Formula & Symmetry & Case & Theory & Remark & Work function φ [eV] \\
\hline
Mo2Nb2Zr & Cmcm, No. 63 & (001)-oriented surface, 9.3 Å thick film & BEEF-vdW & - & 4.60 \\
WRh5 & P-62m & (10-10) surface, 12.2 Å film & DFT (r2SCAN) & - & 4.40 \\
Al2CuNiRu & I4mm, No. 107 & (110)-oriented surface, 4.2 Å thick film & DFT (r2SCAN) & - & 4.84 \\
AgNiCo2 & P4mm, No. 99 & (110)-oriented surface, 7.3 Å thick film & GAM & - & 4.33 \\
In3Ru & - & film, in (100) orientation,, thickness ≈ 7 Å, Cd substituted for the outermost In & DFT-PBEsol & - & 3.89 \\
SnTa2Se4 & Imm2, No. 44 & (100)-oriented surface, 8.5 Å thick film & TM & - & 4.21 \\
Zn4Au5Ge & P4/mmm, No. 123 & (110)-oriented surface, 4.5 Å thick film & hybrid DFT (HSE06) & - & 4.62 \\
GaLa3O & P4/mmm, No. 123 & (110)-oriented surface, 5.3 Å thick film & hybrid DFT (HSE06) & - & 2.73 \\
Ni5PdFe4 & Pmmm, No. 47 & (110)-oriented surface, 6.1 Å thick film & HSE03 & - & 4.61 \\
NiTaSi & R-3m, No. 166 & (10-11)-oriented surface, 9.9 Å thick film & HSEsol & - & 4.84 \\
Sn2AgMgSr & I-4m2, No. 119 & (100)-oriented surface, 6.9 Å thick film & r²SCAN+D3(BJ) & - & 3.73 \\
Ni5Si & Cmmm & (010) surface, 15.3 Å film & DFT-PBEsol & - & 4.99 \\
Ga2CuBa & Cmcm, No. 63 & (001)-oriented surface, 14.2 Å thick film & r²SCAN+D3(BJ)-ATM & - & 3.17 \\
Ti6Ni7 & R-3m & (10-11) surface, 8.1 Å film & DFT (r2SCAN) & - & 3.99 \\
NbTi4Ge3 & I4/mcm, No. 140 & (101)-oriented surface, 11.3 Å thick film & DFT-PBEsol & - & 3.87 \\
AlRu3Nb2 & P4/mmm, No. 123 & (101)-oriented surface, 11.7 Å thick film & optB86b-vdW & - & 3.86 \\
Ca2Rh & Fm-3m & (111) surface, 7.9 Å film & HSEsol & - & 2.61 \\
Pt3Co2 & I4/mmm, No. 139 & (110)-oriented surface, 3.8 Å thick film & r²SCAN+SOC & - & 5.24 \\
Ru2Si & Pnma, No. 62 & (010)-oriented surface, 4.0 Å thick film & DFT-PBEsol & - & 4.82 \\
YbNi & - & film, in (010) orientation,, thickness ≈ 10 Å, Cu substituted for the outermost Ni & DFT (r2SCAN) & - & 3.17 \\
IrFe3 & Pmmn, No. 59 & (100)-oriented surface, 4.0 Å thick film & hybrid DFT (HSE06) & doubtful: the result may owe much to the strain of another method's geometry & 5.09 \\
Mo3V2Ta3 & Immm, No. 71 & (010)-oriented surface, 6.7 Å thick film & hybrid DFT (HSE06) & - & 4.90 \\
AlIrMnNb & F-43m, No. 216 & (110)-oriented surface, 4.3 Å thick film & PBEsol+SOC & - & 4.51 \\
NbMoVS6 & Cm, No. 8 & free-standing 2D crystal, layer count 2 & r²SCAN+D3(BJ) & doubtful & 5.97 \\
Ga3ZnCo4 & R-3m, No. 166 & (10-10)-oriented surface, 4.6 Å thick film & hybrid DFT (HSE06) & doubtful & 4.16 \\
Al2Nb3C & P4132, No. 213 & (001)-oriented surface, 7.1 Å thick film & r²SCAN+rVV10 & - & 3.98 \\
ordered Hf0.25Ti0.75As0.5P0.5 & P3m1, No. 156 & (11-20)-oriented surface, 7.1 Å thick film & DFT (r2SCAN) & - & 4.29 \\
Fe3Ta2Zr & P4/mmm, No. 123 & (101)-oriented surface, 11.6 Å thick film & DFT (r2SCAN) & - & 3.94 \\
AlPdMg2 & P63/mmc, No. 194 & (0001)-oriented surface, 4.3 Å thick film & mBEEF & doubtful & 2.78 \\
Sc4FeGa & - & (010) film, about 12 Å thick (on the ordered crystal's own axes), with Hf for the outermost Sc & DFT-PBEsol & - & 3.68 \\
TaW3Mo4 & Immm & (100) surface, 7.9 Å film & r²SCAN+SOC & - & 4.14 \\
RuY2Ca & - & film, in (110) orientation,, approximately 10 Å thick, indexed in the ordered unit cell, with Sr on the outermost Ca sites & vdW-DF3-opt1 & - & 3.09 \\